Computed values

DFT-HSE06 gives Ta4RhAu3 [I4/mmm] a DOS within ~0.4 eV of E_F of 0.448 states/eV per atom, a G_VRH of 99.44 GPa, a Young's modulus (Voigt–Reuss–Hill average) of 260.0 GPa, a highest Gamma-point phonon wavenumber of the calculated cell of 198.2 1/cm, a formation energy referenced to the P4/mmm phases of TaRh and TaAu of -1.626 meV atom⁻¹ and a Voigt-Reuss-Hill Poisson ratio ν_VRH of 0.307.